DFT results

optB88-vdW//rev-vdW-DF2 run on CH2CH adsorbed on Ru(10-15) (remark: the same calculation in rev-vdW-DF2 missed its lab check) finished: formation energy ΔEf with respect to gaseous CH₄ and H₂ = 1.34 eV